{"formula": "amorphous SiO2 with 4.1 OH per nm²", "case": "band of the bend of OH bonded to Si (mixed with the Si-O stretch of OH bonded to Si; motion of the slab's own bonds; one mode per cell) at the reacting site after the step O-H* + (O)2HfCl2* → (O)3HfCl* + HCl (earlier: HfCl4 binds at O-H and loses Cl as HCl, then the grafted group loses Cl as HCl to another O-H), 1.5 nm² cell", "xc": "r2SCAN+rVV10", "remark": "one small patch, and a learned potential made the glass; the product may have lower forms; less sure, as it couples to atoms that were held", "share of the named motion in the band [%]": 61}